First-principles data

w-AlN, Zr dopant on an Al site adjacent to a Mg dopant on an Al site, charge -1, spin 1/2, about Cs symmetry, nucleus: Al with 4 N at 1.84 to 1.90 Å, 3.25 Å from the atom with the most spin, mean of 2 alike by r²SCAN on HSE06 geometries => ²⁷Al quadrupolar coupling constant 2.84 MHz, spin density integrated over the atom's Voronoi cell 0.008 electrons
θ-Al2O3, Mg dopant on an Al site adjacent to a Mg dopant on an Al site, charge 0, spin 1, on the Al site with 6 O at a mean 1.93 Å and the Al site with 6 O at a mean 1.93 Å, about Ci symmetry, nucleus: Al with 6 O at 1.87 to 1.96 Å, 1.96 Å from the atom with the most spin, mean of 2 alike by HSE06 => ²⁷Al quadrupolar coupling constant 5.05 MHz, electric field gradient asymmetry parameter 0.60, spin density integrated over the atom's Voronoi cell -0.006 electrons, Ns↑ − Ns↓ in the atom's PAW sphere -0.002 electrons, net p-electron spin within the atom's projector augmented-wave sphere -0.003 electrons, d contribution to the site's PAW-sphere spin magnetisation -0.001 electrons